Computed values

| crystal | symmetry | case | method | electronic density of states near the Fermi level (within about 0.2 eV) [states/eV per atom] | ΔE vs. the undeformed cell [meV/atom] | average in-plane stress (σ_xx + σ_yy)/2 (tensile > 0) [GPa] |
|---|---|---|---|---|---|---|
| tetragonal InBAs2 | P-4m2 | under biaxial strain of +4.5% in the (001) plane, other dimensions fixed | r2SCAN | 0.022 | 41.29 | 6.600 |